Computed values

We ran r²SCAN+rVV10 on P42/mcm AgTaF6(001) on Pbca HfO2(001) and found that its work of separation is 1.37 J/m^2, its shortest film–substrate distance is 1.87 angstrom and its interfacial dipole shift is -1.33 eV.
When cubic Xe(111) deposited on tetragonal Ba4Sb2O(001) is calculated with r²SCAN+rVV10, the work of separation is 0.165 J/m^2, the shortest film–substrate distance is 4.08 angstrom and the interfacial dipole shift is -0.271 eV.